In2GeSe [I-42d] | r2SCAN+rVV10 | degree of elongation of the equilibrium particle shape: 1.11 | ECS flatness: 1 | area fraction of the dominant facet family in the Wulff shape: 42 % | mean surface energy of the equilibrium morphology: 0.641 J/m² | formation energy E_f of 5 nm NPs: -0.165 eV atom⁻¹ | Wadell sphericity of the Wulff polyhedron: 0.95
VPd6Cd [P4/mmm] | r2SCAN | degree of elongation of the equilibrium particle shape: 1 | ECS flatness: 1.17 | mean surface energy of the equilibrium morphology: 1.55 J/m² | formation energy E_f of 5 nm NPs: -0.126 eV atom⁻¹ | Wadell sphericity of the Wulff polyhedron: 0.93 | contribution of {001} to the surface area of the equilibrium crystal shape (ECS): 17 %